- dangling bond on a Ge atom back-bonded to two Ge and one Si, near the interface between SiO<sub>2</sub> and unstrained Si<sub>0.25</sub>Ge<sub>0.75</sub>(001), 0.5 Å into the Si0.25Ge0.75 from interface 2: r²SCAN (remark: one site in one model; shallow levels aren't counted) charge state stable throughout the band gap of Si<sub>0.25</sub>Ge<sub>0.75</sub> -1 e